DFT results

compound	space group	system	functional	remark	isotropic ¹³C hyperfine coupling constant [MHz]	b(¹³C) (where A∥ = a + 2b) [MHz]	Voronoi atomic spin population ρ [electrons]
4H-SiC	P63mc	W on Si's site, 4H polytype, charge -1, spin 3/2, on the hexagonal site of Si, about C3v symmetry, nucleus: C with 4 Si at 1.88 to 1.90 Å, 3.6 Å from the atom with the most spin, mean of 3 alike	PBEsol on HSE06 geometries	a mean over unlike nuclei or directions	6.71	0.28	0.008